DFT results

| Compound | Symmetry | System | Method | Result |
|---|---|---|---|---|
| Cu3AsTe4 | I-42m | - | DFT-PBEsol | bulk modulus 61 GPa |
| TiV2Ga3 | Cmmm | +2.4% uniaxial strain along [010] | DFT-PBEsol | lowest optical phonon at the zone centre (negative if imaginary) 170.7 cm⁻¹ |
| WRu2Ga | P4/mmm | - | hybrid DFT (HSE06) | energy of formation -0.30 eV per atom |
| Hf1 Mn2 Pt9 | P-3m1 | - | DFT-PBEsol | energy of formation -0.56 eV per atom |
| Al3 As1 Sb2 | P3m1 | - | PET-OMAD-S (machine-learned potential) | volume 27.0 Å³ per atom |
| Ni1 P1 Si1 | F-43m | - | r²SCAN-L | calculated band gap 0.00 eV |
| MgCdZn2S4 | I-42m | - | PET-OMAD-S+D3(BJ) (machine-learned potential) | volume 20.7 Å³ per atom |
| Ca3Mg2Cu2As4 | P-3m1 | - | DFT-PBEsol | energy of formation -0.87 eV per atom |